Calculated properties

DFT-PBEsol run on Pt3Al5 (space group Cmmm) finished: density of states within about 0.2 eV of the Fermi level = 0.259 states/eV per atom, shear modulus (Hill average) = 54.37 GPa, Young's modulus (Hill average) = 147.2 GPa, Poisson's ratio (Hill average) = 0.353, longitudinal speed of sound in a polycrystal = 4.823 km/s, transverse speed of sound in a polycrystal = 2.297 km/s
SevenNet-l3i5 (machine-learned potential) run on Al2AsSb (space group R3m) finished: bulk modulus = 56 GPa